Calculated properties

With r²SCAN+rVV10, we obtain for an isolated slab with 6 metal-atom layers built from bulk P42/nmc Hf0.5Zr0.5O2 in the (101) orientation (indexed on a 3.6 × 3.6 × 5.2 Å cell, Hf and Zr in alternate planes, with 2 H2O taken up on each face, doped with 1 Ge for Hf per 45 Å² cell, dopants in the second cation layer at the face with the higher vacuum level before doping) (remark: not checked against measurements) a mean effective coordination number (ECoN) of Ge of 4.0, an average bond length around germanium of 1.799 Å, a mean net atomic charge of Ge from Bader analysis of 2.46 e and an average change in host bond vectors far from the dopant sites of 0.02 Å.